DFT results

Calculations on a freestanding sheet of rhombohedral ZrBrCl (R3m) (3L) with r²SCAN+D3(BJ) yield a mean distance to the nearest neighbour of 2.653 Å, a height between the outermost atoms of 16.89 Å and a mean spacing of the layers of 6.676 Å.
With SevenNet-0 (machine-learned potential), we obtain for BaSr3Ca2Tc2O12 (P-4) a volume of 14.4 Å³/atom.